First-principles data

P_Al substitution at the CSL Σ3 (112)[11̄0] symmetric tilt boundary in Al₃Sc with the L1_2 structure, most stable site, solute coverage of 1 atom per 1.64 nm² by r2SCAN meta-GGA => shortest P-Sc distance from the solute 2.63 Å, shortest P-Al distance from the solute 2.73 Å, Bader charge on the P solute atom -1.95 e, atomic volume of the P solute (Voronoi) 16.8 Å³